Task: estimate the r2SCAN result for Ba3YAl2O8 [P2/c].
Answer: calculated density 5.10 g/cm3

Q: What does r2SCAN+rVV10 give for Ba3Sn4P6 [P21/m]?
A: The calculated density is 4.76 g/cm3.

Q: What does r2SCAN give for NaCu3Te2 [R-3m] (remark: elastically unstable)?
A: The calculated density is 6.29 g/cm3.

Q: What does r2SCAN give for La8Pt5Au [I-4]?
A: The calculated density is 9.77 g/cm3.

Q: What does r2SCAN+rVV10 give for C11H11NO5Zn [P21]?
A: The calculated density is 1.80 g/cm3.

Task: estimate the r2SCAN+rVV10 result for Ba2AuTeSe5 [Cmc21].
Answer: calculated density 6.38 g/cm3

Task: estimate the r2SCAN result for La5Zn2Sn [I4/mcm].
Answer: calculated density 6.32 g/cm3

Q: What does r2SCAN give for Fe3ZnGe [R-3m]?
A: The calculated density is 7.44 g/cm3.

Q: What does r2SCAN+rVV10 give for BaPd2BiSb [P21/m]?
A: The calculated density is 9.04 g/cm3.

Q: What does r2SCAN give for PdP3O9 [Cc]?
A: The calculated density is 3.54 g/cm3.

Q: What does r2SCAN+U give for Sr2FeGeO6 [Fm-3m]?
A: The calculated density is 5.86 g/cm3.

Task: estimate the r2SCAN result for CoIrPt2 [R3m].
Answer: calculated density 18.9 g/cm3

Task: estimate the r2SCAN result for Sr2AgIn7 [P-4m2].
Answer: calculated density 6.46 g/cm3

Task: estimate the r2SCAN result for Ag5SiO4 [Pnnm].
Answer: calculated density 7.40 g/cm3

Q: What does r2SCAN+rVV10 give for Ba3P [Cmcm]?
A: The calculated density is 4.33 g/cm3.

Task: estimate the r2SCAN result for Sr6ZnNb2O12 [C2/m].
Answer: calculated density 5.32 g/cm3

Task: estimate the r2SCAN result for CuAu4Zn2Sn [R-3m] (remark: elastically unstable).
Answer: calculated density 13.2 g/cm3

Task: estimate the r2SCAN result for SrTaO2N [Ima2].
Answer: calculated density 7.98 g/cm3

Q: What does r2SCAN+U give for La3Ga2CrO9 [P-3m1]?
A: The calculated density is 7.14 g/cm3.

Task: estimate the r2SCAN result for Sr2Pt4AuSn3 [P-4m2].
Answer: calculated density 11 g/cm3

Q: What does r2SCAN+rVV10 give for Ba2AgAu3Sb4 [P-4m2]?
A: The calculated density is 9.17 g/cm3.

Task: estimate the r2SCAN result for BaCdV2O7 [Pnma].
Answer: calculated density 4.72 g/cm3

Task: estimate the r2SCAN result for Sc5TiPt6 [Immm].
Answer: calculated density 11.4 g/cm3

Q: What does r2SCAN+rVV10 give for C2H2BNF4 [P21] (remark: elastically unstable)?
A: The calculated density is 1.99 g/cm3.